Computed values

## fluorite CaF2(110)/cubic ZnS(110) heterostructure
r²SCAN+rVV10 with HSE06 band edges results
VBO (film − the substrate): -4.32 eV
CBO (film − the substrate): 1.77 eV

## NiSi/GaAs(110)
r²SCAN with HSE06 band edges results
remark: this method failed a lab check: a barrier's change between two contacts on one III–V crystal; this method failed a lab check: a barrier's change between two nitrides or other such compounds on Si or Ge
barrier height ΦBn: 0.596 eV
barrier height ΦBp: 0.629 eV

## alpha-RbN3
r²SCAN+rVV10 results
elastic shear modulus: 11 GPa
Young's modulus: 29 GPa

## hexagonal GaN(11-20) with a cubic AlAs(110) overlayer
r²SCAN+rVV10 results
ideal work of separation: 1.43 J/m²
shortest film–substrate distance: 1.84 Å
dipole potential step across the interface: 0.106 eV

## monoclinic Cu2SnS3(010)/cubic GaAs(110) heterostructure
r²SCAN+rVV10 with HSE06 band edges results
VBO (film − the substrate): 0.0731 eV
CBO (film − the substrate): -0.630 eV

## cubic HfC(100) with a bcc Nb(100) overlayer
r²SCAN+rVV10 results
ideal work of separation: 4.52 J/m²
shortest film–substrate distance: 2.15 Å
contact potential: -0.495 eV

## tetragonal BaO2(110) with an orthorhombic Mo2C(010) overlayer
r²SCAN+rVV10 results
shortest film–substrate distance: 1.80 Å
dipole potential step across the interface: 2.84 eV

## monoclinic Ba2ZnO3(010) with a trigonal BaZnO2(01-12) overlayer
r²SCAN+rVV10 results
ideal work of separation: 0.812 J/m²
shortest film–substrate distance: 1.96 Å
dipole potential step across the interface: 1.89 eV

## hexagonal Ba4Ta2O9(0001) with a cubic CoSi(111) overlayer
r²SCAN+rVV10 results
remark: this method failed a lab check: work of separation
ideal work of separation: 0.940 J/m²

## fcc Au(100) with a tetragonal ZrSiS(001) overlayer, coincidence cell 3
r²SCAN+rVV10 results
ideal work of separation: 1.05 J/m²
shortest film–substrate distance: 2.42 Å
contact potential: -0.255 eV

## cubic NaF(100)/rock-salt MgO(100) heterostructure
r²SCAN+rVV10 with HSE06 band edges results
VBO (film − the substrate): -2.95 eV
CBO (film − the substrate): -0.807 eV

## cubic Si(100) with a cubic PrN(100) overlayer, coincidence cell 3
r²SCAN+rVV10 results
shortest film–substrate distance: 1.78 Å
dipole potential step across the interface: -1.89 eV

## hexagonal Co(0001) with a hexagonal C(0001) overlayer
r²SCAN+rVV10 results
ideal work of separation: 0.532 J/m²
shortest film–substrate distance: 2.27 Å
contact potential: -0.744 eV

## orthorhombic BaAu2P4(001)/rock-salt TmN(100) heterostructure
r²SCAN+rVV10 with HSE06 band edges results
remark: 4f levels left out
CBO (film − the substrate): 0.182 eV

## cubic CaO(100) with a hexagonal BaNiO3(11-20) overlayer
r²SCAN+rVV10 results
ideal work of separation: 0.826 J/m²
shortest film–substrate distance: 2.29 Å
dipole potential step across the interface: 0.617 eV

## hexagonal K3Sb(10-11) with a rock-salt MgO(100) overlayer
r²SCAN+rVV10 results
ideal work of separation: 0.282 J/m²
shortest film–substrate distance: 2.74 Å
dipole potential step across the interface: 0.375 eV